formula; system; theory; remark; Arrhenius activation energy for desorption of the gaseous product at 250 °C [eV]; log10 k in s⁻¹ for the product desorption step at 250 °C
methylated amorphous SiO2 with 2.8 × 10¹⁴ Si-CH3/cm² and 1.4 × 10¹⁴ OH/cm² (SiOCH model); reaction O-H* + AlCl3 → O-AlCl2* + HCl, 1.45 nm² surface unit cell, gas-phase pressure of 10 Pa; transition-state theory on HSE06-D3(BJ)//r²SCAN+rVV10; "not checked against measurements; one patch of a glass that a learned potential made; the slab may have a lower form"; 0.45; 11.3